{"compound": "O–O bond breaking (O2* → 2 O*) on Rh(111) at an acac precoverage of 1.9 per nm²", "system": "1.57 nm² cell, acac: acetylacetonate", "method": "harmonic transition-state theory on rev-vdW-DF2", "remark": "this method missed its lab check on clean surfaces' barriers", "log10 of the forward rate constant in s⁻¹ (200 °C)": 12.3, "log10 of the forward rate constant in s⁻¹ (300 °C)": 12.4, "log10 of the forward rate constant in s⁻¹ (400 °C)": 12.5, "log10 of the backward rate constant in s⁻¹ (300 °C, per site at unit coverages)": -9.4}
{"compound": "InGaZnO4 in a low-density amorphous state at 5.24 g/cm³", "system": "O atom (bonded to 1 In and 2 Ga; 2.55 Å from the defect) at an O vacancy holding one H (charge -1; as H on metal; the missing O was bonded to 2 Ga and 1 Zn; nearest metals Ga at 1.4 Å, Ga at 1.4 Å, Zn at 1.9 Å, Ga at 3.8 Å and In at 3.8 Å)", "method": "LAK on r²SCAN geometries", "remark": "such values missed their lab check; a learned potential made the glass; metals trap two of the electrons, and in HSE06 such forms are almost never as stable as charge +1", "quadrupole coupling C_Q of ¹⁷O [MHz]": 4.78}